Simulation summary

At the r2SCAN+rVV10 level, a surface O atom (bonded to H and Si, and to Ru of the adsorbate; donating an H bond to O; 1.6 Å below the adsorbate-free surface's top heavy atom) beside the adsorbed product of the step O-H* + O-Ru(EtCp)* → (O)2Ru* + EtCpH (earlier: Ru(EtCp)(dmpd) binds at O-H and loses dmpd as Hdmpd; dmpd = 2,4-dimethylpentadienyl) on amorphous SiO2 with a surface OH density of 4.1 nm⁻² (coverage 0.69 per nm²) (remark: one small patch, and a learned potential made the glass; the surface is metastable, as it has a lower form; the product may have lower forms) shows a d_O-H of 0.96 angstrom, a d_O-Si of 1.67 angstrom, an O–Ru bond length to the adsorbate of 2.43 angstrom and a hydrogen-bond distance from the donated H to the O acceptor of 2.25 angstrom.